Simulation summary

Within r2SCAN meta-GGA, aluminum-site silver in wurtzite AlN (1 in 36) is found to have a substitution energy of 8.3 eV.
Within HSE06 hybrid DFT, phosphorus-site selenium (next to 2 Al and 2 Ga) in GaAl3P2Sb2 in Cm (1 in 12) (remark: doubtful: it includes the strain energy of another functional's geometry) is found to have a substitution energy of 0.6 eV.
Within DFT (PBEsol), copper-site silver in auricupride (AuCu3) (1 in 24) is found to have a substitution energy of 0.3 eV.
Li substituting for Ga (site 1 of 2) in hexagonal Ga2S3 in P61 (1 in 12) was studied in r2SCAN+SOC (remark: doubtful: it includes the strain energy of another functional's geometry), where its substitution energy equals 0.4 eV.
Within r2SCAN meta-GGA, cadmium-site antimony in CdSiP2 in I-42d (1 in 8) (remark: doubtful) is found to have a substitution energy of 2.8 eV.
Within PET-OMAD-S (machine-learned potential), boron-site gallium in chalcopyrite CuBS2 (1 in 10) is found to have a substitution energy of -0.3 eV.
Within optB88-vdW, sulfur-site arsenic in 2H-NbS2 (1 in 16) (remark: doubtful: it includes the strain energy of another functional's geometry) is found to have a substitution energy of 2.1 eV.
Gold-site copper in Mg2AuGa2 in C2/m (1 in 6) was studied in r2SCAN meta-GGA, where its substitution energy equals 0.9 eV.